DFT results

Task: estimate the hybrid DFT (HSE06) result for tetragonal BaCaTi2N4 in P4mm, tetragonal.
Answer: theoretical band gap 1.8 eV